Simulation summary

Formula & Space group & Method & Result \\
\hline
C$_{10}$H$_6$O$_4$N$_4$ & Fmmm & r²SCAN+rVV10 & conduction-band effective mass along c 0.66 m₀; electron m* (∥ b) 5.6 m₀; m$_e$*[100] 8.0 m₀ \\
CsN$_3$H$_8$ & C222$_1$ & r²SCAN+rVV10 & electron m* (∥ b) 0.41 m₀; m$_e$*[100] 0.50 m₀; conduction-band effective mass along c 0.52 m₀ \\
TiCs$_2$O$_3$ & Cmcm & r²SCAN & conduction-band effective mass along c 0.62 m₀; electron m* (∥ b) 3.7 m₀; m$_e$*[100] 5.7 m₀ \\
CoLiK$_2$F$_6$ & Immm & r²SCAN+U & m$_e$*[100] 6.5 m₀ \\
ordered Cd$_{0.5}$Zn$_{0.5}$Se & Pmn2$_1$ & r²SCAN+rVV10 & conduction-band effective mass along c 0.11 m₀; m$_e$*[100] 0.12 m₀; electron m* (∥ b) 0.13 m₀ \\
alpha-AgSbS$_2$ & C2/c & r²SCAN & electron m* (∥ b) 0.49 m₀; conduction-band effective mass along c 0.56 m₀; effective electron mass along a* 2.6 m₀ \\
PtSrH$_2$Cl$_8$ & P-1 & r²SCAN+rVV10 & effective electron mass at 2° to the [10−1] direction 0.87 m₀; effective electron mass at 18° to the [111] direction 6.4 m₀; effective electron mass at 16° to the [1−10] direction 17 m₀ \\
Na2Sn(OH)6 & R-3 & r²SCAN+rVV10 & electron mass m* in the basal (ab) plane 0.44 m₀; conduction-band effective mass along c 0.50 m₀ \\
RbK2YV2O8 & P-3m1 & r²SCAN & electron mass m* in the basal (ab) plane 1.4 m₀; conduction-band effective mass along c 3.5 m₀ \\
NpO$_2$Br$_2$ & I4/mmm & r²SCAN+rVV10 & electron mass m* in the basal (ab) plane 1.5 m₀ \\
Al$_{10}$Sr$_5$Si$_{14}$O$_{48}$ & P1 & r²SCAN & effective mass of electrons at an angle of 5° to the crystallographic a axis 0.49 m₀; electron effective mass at 13° from the normal to the ac plane 0.50 m₀; effective electron mass along c* 0.85 m₀ \\
Mg$_3$K$_2$F$_8$ & C2/m & r²SCAN & electron m* (∥ b) 0.58 m₀; conduction-band effective mass along c 0.60 m₀; effective electron mass along a* 0.63 m₀ \\
Cu4NiSi2S7 & P1 & r²SCAN & electron effective mass at 33° from the normal to the ab plane 2.6 m₀; electron effective mass at 18° from the normal to the ac plane 18 m₀; conduction-band effective mass 32° off the bc-plane normal 41 m₀ \\
HfGe$_2$O$_6$ & C2/c & r²SCAN & electron effective mass at 20° from the normal to the ab plane 0.44 m₀; effective mass of electrons at an angle of 20° to the crystallographic a axis 0.50 m₀; electron m* (∥ b) 0.90 m₀ \\
ScBaLiS$_3$ & Cmcm & r²SCAN & m$_e$*[100] 0.35 m₀; electron m* (∥ b) 0.80 m₀; conduction-band effective mass along c 1.0 m₀ \\
Mn$_4$ZnF$_{10}$ & R-3m & r²SCAN+U & electron mass m* in the basal (ab) plane 0.50 m₀; conduction-band effective mass along c 0.80 m₀ \\
Ca3NpO6 & R-3 & r²SCAN & electron mass m* in the basal (ab) plane 48 m₀ \\
NdRbGeS$_4$ & P2$_1$/m & r²SCAN+rVV10 & electron m* (∥ b) 0.48 m₀; effective mass of electrons at an angle of 3° to the crystallographic a axis 0.84 m₀; electron effective mass at 3° from the normal to the ab plane 15 m₀ \\
AcNaOSe & P4/nmm & r²SCAN & electron mass m* in the basal (ab) plane 0.26 m₀; conduction-band effective mass along c 0.33 m₀ \\
Ba3NpO6 & C2/m & r²SCAN & conduction-band effective mass at 10° from the c axis 16 m₀; electron m* (∥ b) 28 m₀; conduction-band effective mass 10° off the bc-plane normal 38 m₀ \\
Cs2NpSnS4 & P2/m & r²SCAN+rVV10 & electron m* (∥ b) 3.3 m₀; effective mass of electrons in the [10−1] direction 12 m₀; effective electron mass at 8° to the [101] direction 19 m₀ \\
SnPb$_3$Br$_8$ & R-3m & r²SCAN+rVV10 & electron mass m* in the basal (ab) plane 0.35 m₀; conduction-band effective mass along c 3.3 m₀ \\
Bi$_2$CsBr$_7$ & P-1 & r²SCAN+rVV10 & effective electron mass at 15° to the [10−1] direction 0.87 m₀; effective electron mass at 24° to the [101] direction 1.9 m₀; electron effective mass at 14° from the normal to the ac plane 5.6 m₀ \\
6H-perovskite Ru$_2$NiBa$_3$O$_9$ & - & r²SCAN+U & electron mass m* in the basal (ab) plane 9.8 m₀; conduction-band effective mass along c 12 m₀ \\